Computed values

[HSE06] film of cubic indium phosphide (100) on cubic cadmium selenide (100), coincidence cell 4 (remark: this method missed its lab check): barrier height for electrons going from CdSe to InP = 0.10 eV
[r²SCAN+rVV10] rhombohedral copper indium oxide (11-20)/tetragonal AlInAs2(112) [zincblende (110)] interface: W_sep = 1.01 J m-2, closest atomic contact across the interface = 1.74 Å, interface dipole potential step ΔV = -0.84 eV
[r²SCAN+rVV10 with HSE06 band edges] tetragonal VNi3(101)/rhombohedral AgScO2(0001) interface (remark: this method failed a lab check: a barrier's change between two metals on one substrate): n-type Schottky barrier height = 0.23 eV, p-type Schottky barrier height = 3.29 eV
[r²SCAN+rVV10] Rh(001) on Ni2B(112) (CuAl2 structure): W_sep = 4.67 J m-2, min(W_sep, 2γ_metal) = 4.67 J m-2, contact angle = 59 °, interfacial distance = 1.37 Å
[r²SCAN+rVV10 with HSE06 band edges] film of orthorhombic indium(I) iodide (111) on rhombohedral NaInSe2(10-14): barrier height for holes going from InI to NaInSe2 = 0.78 eV, barrier height for electrons going from NaInSe2 to InI = 0.42 eV
[r²SCAN+rVV10] R-3c Ga2O3(10-11) on P2/c MgWO4(010): W_sep = 0.89 J m-2, closest atomic contact across the interface = 2.01 Å, interface dipole potential step ΔV = 1.11 eV
[r²SCAN+rVV10 with HSE06 band edges] film of cubic aluminum arsenide (110) on tetragonal copper gallium diselenide (110) (remark: this method missed its lab check): barrier height for electrons going from CuGaSe2 to AlAs = 0.50 eV
[HSE06 with r²SCAN's spin-orbit shift] W0.25Mo0.75Te2/platinum ditelluride van der Waals heterostructure: calculated Eg(PtTe2) = 0.646 eV, calculated Eg(Mo0.75W0.25Te2) = 1.328 eV
[r2SCAN] gadolinium hexaboride/InAlAs2(001) interface: interfacial energy = 0.50 J m-2
[r²SCAN+rVV10 with HSE06 band edges] film of trigonal calcium metaantimonate (10-12) on C-type lutetium oxide (100): barrier height for holes going from CaSb2O6 to Lu2O3 = -0.99 eV, barrier height for electrons going from Lu2O3 to CaSb2O6 = -1.91 eV
[r²SCAN+rVV10 with HSE06 band edges] P21/m MoTe2(001) on Cmc21 K2Se3(100) (remark: this method failed a lab check: a barrier's change between two metals on one substrate): n-type Schottky barrier height = 0.64 eV, p-type Schottky barrier height = 0.84 eV
[r²SCAN+rVV10] P4/mbm Hf3Ge2(110) on I4/mmm Pt2Si(101): W_sep = 3.48 J m-2, closest atomic contact across the interface = 2.43 Å, contact potential difference = -0.63 eV
[r²SCAN+rVV10] hexagonal titanium monoselenide (10-10)/antiperovskite Ti3AlC(100) interface: W_sep = 2.14 J m-2, closest atomic contact across the interface = 2.02 Å, contact potential difference = -0.39 eV
[r²SCAN+rVV10] cubic iridium(111)/cubic TiIr3(111) interface: W_sep = 6.14 J m-2, closest atomic contact across the interface = 2.66 Å, contact potential difference = 0.52 eV
[r²SCAN+rVV10 with HSE06 band edges] film of cubic silicon(111) on sillenite Bi12GeO20(110): barrier height for holes going from Si to Bi12GeO20 = 1.71 eV
[r²SCAN+rVV10] tetragonal InGaSb2(001) [zincblende (100)]/orthorhombic AlO2H(100) interface: W_sep = 0.40 J m-2, closest atomic contact across the interface = 2.50 Å, interface dipole potential step ΔV = 0.11 eV